SiMe2(NMe2)2 adsorbed on bare rutile SnO2(110), undissociated, 0.78 molecules/nm² / r2SCAN+rVV10 (remark: at best metastable, as a reacted form is lower in r2SCAN+rVV10) / shortest bond from adsorbate N to surface Sn: 2.43 Å / largest-magnitude change in Si-N bond length on adsorption (signed): 0.115 Å / largest-magnitude change in C-N bond length on adsorption (signed): 0.053 Å / largest-magnitude change in Si-C bond length on adsorption (signed): -0.023 Å
the gas-phase dissociation MoCpF → MoCp + F / B2GP-PLYP-D3(BJ)//ωB97X-D3(BJ) (remark: not checked against measurements) / bond dissociation energy (BDE) at 0 K: 6.63 eV
β-Si3N4(0001) with 6.0 NH2 and 6.0 NH per nm², etch step (*N)2(*NH)Si(NH2) + H2O(g) → (*N)(*NH)Si(NH2)(OH) + *NH (H2O breaking the Si-N back bond (to *N)), 1.50 nm² cell / ωB97M-V//r2SCAN+rVV10 with a CCSD(T) cluster correction (remark: not checked against measurements) / adsorption energy before reaction (negative if bound): -0.43 eV / ΔE from the separated reactants to the product: 1.01 eV
monoclinic gallium oxide, N atom occupying an O lattice site, charge state -1, on the threefold O site next to two tetrahedrally coordinated Ga atoms / DFT (PBEsol) / on-site force constant of N along the softest direction: 3.7 eV/Å² / N self-force constant in the principal direction of intermediate stiffness: 31.7 eV/Å² / largest eigenvalue of the on-site force-constant matrix of N: 33.2 eV/Å²
gaseous Ru(CO)3(thf)⁻, doublet, anion of: tricarbonyl(tetrahydrofuran)ruthenium / ωB97X-D3(BJ) / E_ZPE: 3.879 eV
polar orthorhombic ZrO2 (space group 29) with cation-site Be at 3.12% and compensating O vacancies on 1.56% of the O sublattice, σ = 0, single SQS configuration, Zr31BeO63 / DFT (LDA) / mean static relative permittivity at constant strain: 27.1 / static dielectric constant for E ∥ a (long axis), clamped cell: 22.0 / constant-strain static dielectric constant, b-axis component: 27.3 / static relative permittivity εr along the polar c-axis at constant strain: 32.1
SiO2 on a 4H-SiC(11-20) substrate, mean line of the regular C atoms inside the 4H-SiC in a stack / PBEsol ΔSCF on HSE06 geometries (remark: one small model of the interface) / binding-energy separation between the C 1s core level and the 4H-SiC VBM (calibrated with one measured line): 282.27 eV
gas-phase reaction Rh(allyl) → Rh + allyl / r2SCAN-D4//ωB97X-D3(BJ) (remark: not checked against measurements; a ground state's spin is unsure; an atom's spin-orbit lowering may be too small) / bond dissociation energy (BDE) at 0 K: 2.99 eV
vapor-phase conversion of RhCl(CO) and N2O to RhOCl(CO) and N2 via oxygen transfer / PBE0-D3(BJ)//ωB97X-D3(BJ) (remark: the same calculation in ωB97M-V missed its lab check on activation energies) / TS enthalpy relative to isolated reactants (triplet surface, T = 298 K): 85.4 kJ mol⁻¹
a-Al2O3 (7.2 OH/nm²), reaction [C5H7O2]* + MoOCl4 → Cl* + [C5H7O2]MoOCl3* at a full inhibitor layer of acetylacetone (enol) (bound by Hacac + OH* → C5H7O2* + H2O; 3.6 per nm²), 10 Pa gas pressure, 1.11 nm² cell / transition-state theory on HSE06-D3(BJ)//r2SCAN+rVV10 (remark: not checked against measurements; a higher saddle may lie on the way; a product has no bond to the surface, and might desorb; an unconfirmed saddle; one patch of a glass that a learned potential made; the adsorbed precursor is ionized, so this holds only at about one per cell; the slab has a lower form; with estimated vibrations) / log10 of the net turnover frequency in s⁻¹ at 250 °C, neglecting competing reactions: -22.5 / log10 of the net turnover frequency in s⁻¹ at 400 °C, neglecting competing reactions: -17.6 / log10 of the net turnover frequency in s⁻¹ at 550 °C, neglecting competing reactions: -14.4
gaseous SnBr3I, name: tribromoiodotin / ωB97M-V without VV10//ωB97X-D3(BJ) / dipole moment: 0.82 D
a-SiO2 (4.1 OH/nm²), MoF6 adsorbed on a full inhibitor layer of (dimethylamino)trimethylsilane (bound by SiMe3(NMe2) + H* → SiC3H9* + C2H7N; 2.8 per nm²), less one molecule per cell,, surface cell area 1.45 nm² / HSE06-D3(BJ)//r2SCAN+rVV10 (remark: not checked against measurements; one patch of a glass that a learned potential made; the slab has a lower form) / molecular adsorption energy (negative if bound): -0.45 eV
the gas-phase dissociative electron attachment e⁻ + In(vinyl)2 → In(vinyl)⁻ + C2H3 / ωB97M-V//ωB97X-D3(BJ) (remark: not checked against measurements) / 0 K thermochemical limit for the reaction: 1.20 eV
amorphous InGaZnO_x (In/Ga/Zn molar ratio 1/1/2), O atom (bonded to 2 Ga and 1 Zn at 1.84 to 1.95 Å), pristine, quenched model 2 / LAK on r2SCAN geometries (remark: such values missed their lab check; a learned potential made the glass) / ¹⁷O QCC (C_Q): 4.52 MHz
a-InGaZnO4 (cooling rate 3 K/ps), O atom (bonded to 2 In and 2 Zn; 2.94 Å from the defect) at interstitial H (charge -1; as a hydroxyl; nearest metals Ga at 2.4 Å, Zn at 2.5 Å, Zn at 2.6 Å, In at 2.7 Å and In at 2.8 Å) / DFT (r2SCAN) (remark: such values missed their lab check; a learned potential made the glass; metals trap two of the electrons, and in HSE06 such forms are almost never as stable as charge +1; includes a lasting rearrangement of the glass) / ¹⁷O QCC (C_Q): -1.50 MHz / quadrupole asymmetry parameter η: 0.15
the gas-phase dissociative ionization e⁻ + GaH2(NEtMe) → GaH2⁺ + NEtMe + 2 e⁻ / PBE0-D3(BJ)//ωB97X-D3(BJ) (remark: not checked against measurements) / 0 K thermochemical limit for the reaction: 10.30 eV